First-principles data

monoclinic ordered MgS$_{0.25}$Se$_{0.75}$ [Cm], Cm atomic arrangement with 42% mixed pairs by GGA-PBEsol -> energy relative to the Pm order 0.980 meV/atom
orthorhombic O$_{4}$VW [Cmmm], 5 GPa by DFT-LDA -> density of states within about 0.2 eV of the Fermi level 0.540 states/eV per atom, largest spin moment on one atom 0.001 μB
tetragonal Fe$_{2}$Pd$_{9}$Pt [P4/mmm] by RPBE -> volume 15 Å³ per atom
orthorhombic HfO$_{4}$Sn [Cmmm] by MACE-MPA-0 (machine-learned potential) -> volume 13 Å³ per atom
CaTi2SnO6 [P4/mmm] by MACE-MPA-0 (machine-learned potential) (remark: without LO-TO splitting) -> top optical phonon 738 cm⁻¹
trigonal CdHgSe$_{3}$Zn [P3m1] by MACE-MPA-0 (machine-learned potential) -> shear modulus (Hill average) 14.65 GPa, Young's modulus (Hill average) 39.51 GPa, elastic constant C11 66.62 GPa, elastic constant C12 32.27 GPa, elastic constant C13 28.66 GPa, elastic constant C33 78.52 GPa
Pd4Se3S5 [R3], -1.6% biaxial strain in the (0001) plane by r²SCAN -> strain normal to the (0001) plane 1.699 %
tetragonal GST124 [I$\bar{4}$m2] by GGA-PBEsol -> density 6.377 g/cm³, mean distance to the nearest neighbour 2.969 Å, lattice constant a 6.017 Å, lattice constant c 11.89 Å, mean distance from the Sb site to its 6 nearest neighbours 3.019 Å [lab value: GeSb2Te4 (stable, layered, R-3m): density 6.467 g/cm³ (calculated from lattice parameters)]